Calculated properties

## BeGeSb2 [I-42d], (110) surface, 4.1 Å film
HSE results
remark: doubtful: it includes the strain energy of another functional's geometry
surface energy: 0.62 J/m²

## Pd2YSi2, thin (100)-oriented layer, about 8 Å thick
HSEsol results
work function: 4.39 eV

## 6H-barium ruthenate, copper substituting for ruthenium (Cu_Ru) (site 2 of 2), 1 in 6
r²SCAN results
remark: doubtful: the cells may be in different spin or electronic states, so their differences needn't come from the stated change
change in volume per atom: 1.787 %

## ZnCo2Sc2, thin (100)-oriented layer, about 10 Å thick (on the ordered crystal's own axes), with Ni for the outermost Co
vdW-DF-cx results
density of states within about 0.2 eV of the Fermi level: 0.805 states/eV per atom

## (010)-oriented SnCdAsSb surface [Cc], 13.4 Å film
HSEsol results
electron affinity: 4.21 eV

## Heusler FeCo2Si, arsenic substituting for iron (As_Fe), 1 in 8
r²SCAN results
density of states within about 0.4 eV of the Fermi level: 0.406 states/eV per atom
spin polarisation near the Fermi level: -28.13 %
net spin moment of the cell: 44.88 μB
largest spin moment on one atom: 3.160 μB

## wurtzite-stannite ZnAg2GeS4
HSE results
lattice constant a: 7.514 Å
lattice constant b: 7.117 Å
lattice constant c: 6.522 Å
density: 4.589 g/cm³
mean distance to the nearest neighbour: 2.316 Å
shortest distance between two atoms: 2.212 Å
experiment: ZnAg2GeS4 (tetragonal): density 4.6799 g/cm³ (calculated from X-ray lattice parameters)

## Bi5HfLa3 [P63/mcm], lead substituting for bismuth (Pb_Bi) (7-fold site), 5% Pb
GGA-PBEsol results
density of states within about 0.4 eV of the Fermi level: 0.359 states/eV per atom

## MoTi5 [Cmmm]
HISS results
calculated band gap: 0.00 eV

## NiCu2AsS4 [I-42m], cobalt substituting for copper (Co_Cu), 1 in 8
r2SCAN+rVV10 results
density of states within about 0.4 eV of the Fermi level: 0.534 states/eV per atom

## ordered BiSbS1.5Te1.5 [Pm], nanosheet, 1 layer
HSE06+D3(BJ) results
ionization potential: 5.59 eV

## ordered Ta1.5Nb0.5O5 [P1], neutral vacant oxygen site (Vac_O) (site 8 of 10), 28-atom cell
LAK results
calculated widest gap near the Fermi level: 2.216 eV
calculated gap between filled and empty levels: 0.875 eV